Simulation summary

Within r2SCAN, hexagonal SrMgCu (P6̄2m) is found to have a maximum ρλ over the transport axes of 18.9 ×10⁻¹⁶ Ω m².
Within r2SCAN, tetragonal Cu₂IrIn (P4/mmm) is found to have a maximum ρλ over the transport axes of 25.1 ×10⁻¹⁶ Ω m².
orthorhombic Y₃Ni₂Ga₂ (Pbcm) was studied in r2SCAN, where its maximum ρλ over the transport axes equals 27.8 ×10⁻¹⁶ Ω m².
Within r2SCAN, Sr3Al2Sn3 (Cmcm) is found to have a maximum ρλ over the transport axes of 157 ×10⁻¹⁶ Ω m².
Y5Au2Si2 (Cmce) was studied in r2SCAN, where its maximum ρλ over the transport axes equals 62.8 ×10⁻¹⁶ Ω m².
Ca2Ni3AgAs4 (P-4m2) was studied in r2SCAN, where its maximum ρλ over the transport axes equals 36.8 ×10⁻¹⁶ Ω m².
Within r2SCAN, tetragonal CsCu₄S₃ (P4/mmm) is found to have a maximum ρλ over the transport axes of 245 ×10⁻¹⁶ Ω m².
tetragonal MnNiPtZn (I4̄m2) was studied in r2SCAN, where its maximum ρλ over the transport axes equals 28.0 ×10⁻¹⁶ Ω m².
Y4GeSiS2 (I-4m2) was studied in r2SCAN, where its maximum ρλ over the transport axes equals 66.9 ×10⁻¹⁶ Ω m².
tetragonal Ag₆AuIn (P4/mmm) was studied in r2SCAN, where its maximum ρλ over the transport axes equals 11.2 ×10⁻¹⁶ Ω m².
Within r2SCAN, tetragonal LaNi₄P₂ (P4₂/mnm) is found to have a maximum ρλ over the transport axes of 17.5 ×10⁻¹⁶ Ω m².
hexagonal Rh₆In₂Sn₃B₂ (P6̄2m) was studied in r2SCAN, where its maximum ρλ over the transport axes equals 25.3 ×10⁻¹⁶ Ω m².
tetragonal Pd₆CuZn (P4/mmm) was studied in r2SCAN, where its maximum ρλ over the transport axes equals 7.07 ×10⁻¹⁶ Ω m².
Within r2SCAN, BaMo3As3 (P63/m) is found to have a maximum ρλ over the transport axes of 58.4 ×10⁻¹⁶ Ω m².
Zr4Ni (P-1) was studied in r2SCAN, where its maximum ρλ over the transport axes equals 26.3 ×10⁻¹⁶ Ω m².
hexagonal La₃RuIn₃Ge₂ (P6̄2m) was studied in r2SCAN, where its maximum ρλ over the transport axes equals 40.8 ×10⁻¹⁶ Ω m².
Within r2SCAN, tetragonal LaNi₂Ga₂ (I4/mmm) is found to have a maximum ρλ over the transport axes of 9.81 ×10⁻¹⁶ Ω m².
Within r2SCAN, tetragonal LaY₂Ni₂B₂N₃ (I4/mmm) is found to have a maximum ρλ over the transport axes of 38.1 ×10⁻¹⁶ Ω m².
Within r2SCAN+rVV10, hexagonal Y₆CoSb₂ (P6̄2m) is found to have a maximum ρλ over the transport axes of 72.2 ×10⁻¹⁶ Ω m² and a spin polarization P of the electric current of 40 %.
monoclinic Y₂PdZn₂ (C2/m) was studied in r2SCAN, where its maximum ρλ over the transport axes equals 39.0 ×10⁻¹⁶ Ω m².
orthorhombic Ca₄IrGa₃ (Pmm2) was studied in r2SCAN, where its maximum ρλ over the transport axes equals 40.5 ×10⁻¹⁶ Ω m².
hexagonal Cr₃GeC₂ (P6₃/mmc) was studied in r2SCAN, where its maximum ρλ over the transport axes equals 20.3 ×10⁻¹⁶ Ω m² and its spin polarization P of the electric current equals -11 %.
Within r2SCAN, orthorhombic Fe₁₄CoAl (Cmmm) is found to have a maximum ρλ over the transport axes of 13.8 ×10⁻¹⁶ Ω m² and a spin polarization P of the electric current of 70 %.
Within r2SCAN, monoclinic MgPdIn₃ (P2₁/c) is found to have a maximum ρλ over the transport axes of 14.9 ×10⁻¹⁶ Ω m².
orthorhombic Y₂Ag₅ (Ibam) was studied in r2SCAN, where its maximum ρλ over the transport axes equals 18.8 ×10⁻¹⁶ Ω m².
V5Ge3 (P63/mcm) was studied in r2SCAN, where its maximum ρλ over the transport axes equals 33.3 ×10⁻¹⁶ Ω m² and its spin polarization P of the electric current equals 21 %.
Within r2SCAN, Np2Se5 (P42/nmc) is found to have a maximum ρλ over the transport axes of 120 ×10⁻¹⁶ Ω m² and a spin polarization P of the electric current of -57 %.
TiSnSe (P4/nmm) was studied in r2SCAN, where its maximum ρλ over the transport axes equals 386 ×10⁻¹⁶ Ω m² and its spin polarization P of the electric current equals -45 %.
Within r2SCAN, LaRhPtIn2 (P4/nmm) is found to have a maximum ρλ over the transport axes of 27.7 ×10⁻¹⁶ Ω m².
Within r2SCAN, YSc2RhIn3Ge2 (Amm2) is found to have a maximum ρλ over the transport axes of 35.8 ×10⁻¹⁶ Ω m².
Within r2SCAN, MgRhIrO6 (P-31c) is found to have a maximum ρλ over the transport axes of 22.8 ×10⁻¹⁶ Ω m² and a spin polarization P of the electric current of 4 %.
Within r2SCAN+rVV10, monoclinic V₂MoTe₆ (C2/m) is found to have a maximum ρλ over the transport axes of 137 ×10⁻¹⁶ Ω m².